DFT results

Task: estimate the r2SCAN meta-GGA result for the (010) orthorhombic TiV<sub>2</sub>C surface (space group Cmcm) (13.0 Å thick).
Answer: computed band gap 0.00 eV

Task: estimate the BEEF-vdW result for the (001) monoclinic MgFeF<sub>4</sub> surface (space group C2/c) (3.6 Å thick).
Answer: computed band gap 0.76 eV

Q: What does r2SCAN meta-GGA give for the (010) surface of Hf2Se3 (space group C2/c) (22.3 Å film)?
A: The computed band gap is 0.00 eV.

Task: estimate the r2SCAN meta-GGA result for the (110) surface of VNiGa (space group I4mm) (15.1 Å film).
Answer: computed band gap 0.00 eV

Task: estimate the HSE06 hybrid DFT result for trigonal MnRh<sub>3</sub>Ga<sub>2</sub> (space group P-3m1).
Answer: computed band gap 0.00 eV

Q: What does DFT-LDA give for RuNi2Cu2 (space group R-3m)?
A: The computed band gap is 0.00 eV.

Task: estimate the HSE06 hybrid DFT result for the (11-20) trigonal PdAuSnSb surface (space group P3m1) (4.2 Å thick).
Answer: computed band gap 0.00 eV

Task: estimate the GGA-PBEsol result for the (311) cubic NbIr<sub>3</sub> surface (space group Pm-3m) (7.0 Å thick).
Answer: computed band gap 0.00 eV